First-principles data

1. Al$_2$O$_3$(0001) (α phase, bare surface), top Al atom (originally bonded to 3 O) carrying 1 HCOO (the surface has 1 H on its O atoms), in-plane supercell area: 1.37 nm2: r2SCAN+rVV10 net Bader charge on the Al atom 2.58 e, total Bader charge of the ligands -0.88 e, Δz of the Al atom (positive outward) 0.64 angstrom, shortest aluminum–surface bond length 1.68 angstrom, number of bonds still linking the Al atom to the surface 3